- volume diffusion of magnesium in ruthenium: r2SCAN meta-GGA (remark: this method missed its lab check) diffusion barrier of the Mg_RuV_Ru pair 2.34 eV